DFT results

[r2SCAN+rVV10] polar orthorhombic (Pca21) HfO2 with Y on 6.25% of the cation sites and compensating vacancies on 1.56% of the O sites, clamped to the polar phase's (001) plane at +3% biaxial strain, in its own lowest orientation, one quasi-random Hf30Y2O63 cell: CN_eff(Y) = 6.3, average bond length lav of Y = 2.275 Å, CN_eff(Hf) = 6.4, average bond length lav of Hf = 2.135 Å, CN_eff(O) = 3.3, average bond length lav of O = 2.141 Å
[r2SCAN+rVV10] cation–anion co-doped tetragonal HfO2 (P42/nmc) with Y on 3.12% of cation sites and H on 1.56% of anion sites, zero pressure, one Hf31YO63H SQS: CN_eff(Y) = 7.6, average bond length lav of Y = 2.266 Å, CN_eff(Hf) = 6.6, average bond length lav of Hf = 2.137 Å, CN_eff(O) = 3.3, average bond length lav of O = 2.141 Å